Calculations on gaseous c-C4H7F (name: fluorocyclobutane) with G0W0@ωB97X-D3(BJ)//ωB97X-D3(BJ) (remark: not checked against measurements) yield a binding energy of occupied level 11, counted from the highest, with levels of like energy grouped of 21.8 eV, a binding energy of occupied level 12, counted from the highest, with levels of like energy grouped of 22.1 eV, a binding energy of occupied level 13, counted from the highest, with levels of like energy grouped of 26.9 eV and a binding energy of occupied level 14, counted from the highest, with levels of like energy grouped of 37.0 eV.
With G0W0@ωB97X-D3(BJ)//ωB97X-D3(BJ), we obtain for gaseous GeCl2(NH2)2 (name: diaminodichlorogermane) (remark: not checked against measurements) a binding energy of occupied level 11, counted from the highest, with levels of like energy grouped of 24.7 eV, a binding energy of occupied level 12, counted from the highest, with levels of like energy grouped of 25.3 eV, a binding energy of occupied level 13, counted from the highest, with levels of like energy grouped of 27.1 eV and a binding energy of occupied level 14, counted from the highest, with levels of like energy grouped of 27.7 eV.